Computed values

an In vacancy near the interface of Al2O3 on In-terminated InP(001), 3.5 Å into the InP from interface 1, the upper cation-terminated (001) face of InP against Al2O3, at a site bonded to 4 P; DFT-HSE06 (remark: one site in one model; one charge is only metastable; the defect moves or rebonds away from this site; this method missed its lab check; includes rebonding); vertical trap level above EV of InP, charge state +1 → 0 1.77 eV; relaxation energy after the vertical transition from charge +1 to 0 0.41 eV; vertical trap level above EV of InP, charge state 0 → +1 0.58 eV; relaxation energy after the vertical transition from charge 0 to +1 0.78 eV; mass-weighted structural difference between the equilibrium geometries in charge states +1 and 0 15.0 amu^½ Å